First-principles data

HSE06 gives W incorporated on the Al sublattice in ordered AlSb₀.₁₂₅As₀.₈₇₅ (space group #216) (site 16e of an ordered alloy, neighbours 3×As and 1×Sb, ⟨d⟩ = 2.49 Å) a most positive stable charge of 1 e and a lowest stable defect charge state of 0.00 e.
DD-RSH-CAM predicts that a Mn interstitial defect in ordered Hf₀.₅Zr₀.₅O₂ (space group #65) (remark: a lower state may be missing; the carriers may be the host's own; a charge may not be stable; this method missed its lab check) has a most positive stable charge of 5 e.
DD-RSH-CAM gives Br incorporated on the As sublattice in ordered Ga₀.₈₇₅Al₀.₁₂₅As (space group #216) (ordered alloy, 16e, Ga×4 at 2.46 Å on average) (remark: a further charge may be stable) a most positive stable charge of 2 e and a lowest stable defect charge state of 0.00 e.
HSE06 gives C incorporated on the Bi sublattice in Aurivillius-phase SrBi₂Ta₂O₉ (space group #36) (remark: not checked against measurements) a most positive stable charge of 1 e and a lowest stable defect charge state of 0.00 e.
HSE06 predicts that Pd on Mg's site in MgZn7Se8 (space group F-43m) (an ordered alloy) has a most positive stable charge of 1 e and a lowest stable defect charge state of -1 e.
DD-RSH-CAM gives Nb incorporated on the In sublattice in ordered In₀.₂₅Al₀.₇₅P (space group #215) (atomically ordered alloy) a most positive stable charge of 2 e.
HSE06 predicts that an Au interstitial defect in ordered GeSe₀.₇₅S₀.₂₅ (space group #2) (atomically ordered alloy) (remark: a lower state may be missing; a further charge may be stable; this method missed its lab check) has a most positive stable charge of 1 e and a lowest stable defect charge state of 0.00 e.
r2SCAN with HSE06 band edges gives O incorporated on the As sublattice in ordered In₀.₂₅Al₀.₇₅As (space group #215) (atomically ordered alloy) (remark: this method missed its lab check) a most positive stable charge of 1 e and a lowest stable defect charge state of -1 e.